Calculated properties

Calculations on CsCuO2 (R-3) with r²SCAN+U yield an incompressibility of 17 GPa.
Calculations on CsF₃Kr (Cmmm) with HSE06 yield a theoretical VBM–CBM gap of 2.28 eV.
Calculations on SnP (I4mm) with G0W0@r²SCAN yield an excited-electron lifetime at 2 eV from one-shot GW of 18.0 fs, an electron IMFP at 2 eV (G0W0) of 15.7 nm, an electron IMFP at 5 eV (G0W0) of 2.7 nm, a quasihole lifetime at 2 eV from one-shot GW of 16.2 fs and an inelastic scattering length of holes at 2 eV in the G0W0 approximation of 13.6 nm.
Calculations on As₂HLa₂P₃Si₂ (P2₁) with HSE06 yield a theoretical minimum vertical gap between the valence and conduction bands of 0.86 eV.
With HSE06, we obtain for NaNbTe₂ (P6₃/mmc) a theoretical minimum vertical gap between the valence and conduction bands of 1.15 eV.
Calculations on Na9RhSi6O18 (R3c) with a learned potential, harmonic, on a structure that the potential relaxed and DFT didn't yield a frequency of the softest zone-centre optic mode with a machine-learning interatomic potential (negative when imaginary) of 68 cm-1, a maximum phonon frequency at Γ from a machine-learned interatomic potential (no NAC) of 1159 cm-1, a lowest phonon frequency at cell-doubling wavevectors from a machine-learning potential (negative if imaginary) of 77 cm-1, a wavenumber of the largest imaginary mode from a machine-learned force field (written as negative, 0 if absent) of 0 cm-1, an upper limit of the phonon spectrum predicted by an ML potential of 1159 cm-1 and a first moment of the normalised phonon DOS from a machine-learned potential of 432 cm-1.
Calculations on Mg2BeN2 (I4/mmm) with r²SCAN yield a theoretical minimum vertical gap between the valence and conduction bands of 2.84 eV.
Calculations on Co2Mn5O8 (P21) with r²SCAN+U yield an E_form of -1.64 eV/atom.